First-principles data

Calculations on LiAg2AsBr6 [R3] with HSE yield a calculated minimum vertical gap between the valence and conduction bands of 3.19 eV and a calculated band gap including spin-orbit coupling of 2.97 eV.
Calculations on triclinic molybdenum pentachloride [#2] with HSE yield a calculated minimum vertical gap between the valence and conduction bands of 1.34 eV.
Calculations on triclinic CuC3N2H4Cl3 [#2] with r2SCAN+rVV10 yield a calculated minimum vertical gap between the valence and conduction bands of 1.33 eV.
With HSE, we obtain for monoclinic Na2Bi2US6 [#12] a calculated minimum vertical gap between the valence and conduction bands of 2.56 eV.
Calculations on monoclinic Pb2RuCl8 [#12] with HSE yield a calculated minimum vertical gap between the valence and conduction bands of 1.90 eV.
With HSE, we obtain for hexagonal Y3CuGeSe7 [#173] a calculated minimum vertical gap between the valence and conduction bands of 2.06 eV and a calculated band gap including spin-orbit coupling of 2.00 eV.
Calculations on monoclinic BiPdCl6 [#12] with HSE yield a calculated minimum vertical gap between the valence and conduction bands of 1.34 eV.
Calculations on monoclinic CsSbSe2 [#14] with HSE yield a calculated minimum vertical gap between the valence and conduction bands of 2.19 eV, a calculated band gap including spin-orbit coupling of 1.89 eV and a calculated minimum direct band gap with spin-orbit coupling of 2.16 eV.
Calculations on monoclinic SrGdAgS3 [#12] with HSE yield a calculated minimum vertical gap between the valence and conduction bands of 1.81 eV.
With HSE, we obtain for tetragonal CsScCl2F2 [#123] a calculated minimum vertical gap between the valence and conduction bands of 6.18 eV and a calculated band gap including spin-orbit coupling of 6.12 eV.
Calculations on orthorhombic K3AgO2 [#58] with HSE yield a calculated minimum vertical gap between the valence and conduction bands of 3.14 eV and a calculated band gap including spin-orbit coupling of 3.05 eV.
With HSE, we obtain for Ba2SnTe3 [P-3m1] a calculated minimum vertical gap between the valence and conduction bands of 1.95 eV, a calculated band gap including spin-orbit coupling of 1.73 eV and a calculated minimum direct band gap with spin-orbit coupling of 1.73 eV.
Calculations on rhombohedral CsLi2P [#166] with HSE yield a calculated minimum vertical gap between the valence and conduction bands of 1.32 eV and a calculated band gap including spin-orbit coupling of 1.30 eV.
Calculations on trigonal KAgOsBr6 [#149] with HSE yield a calculated minimum vertical gap between the valence and conduction bands of 1.30 eV.
Experimentally, In2O3 (Ia-3) has a band gap of 2.6 eV. Calculations on monoclinic indium oxide [#12] with r²SCAN yield a calculated minimum vertical gap between the valence and conduction bands of 1.62 eV.
Calculations on CsKZnSn [P21/m] with HSE yield a calculated minimum vertical gap between the valence and conduction bands of 0.51 eV, a calculated band gap including spin-orbit coupling of 0.42 eV and a calculated minimum direct band gap with spin-orbit coupling of 0.52 eV.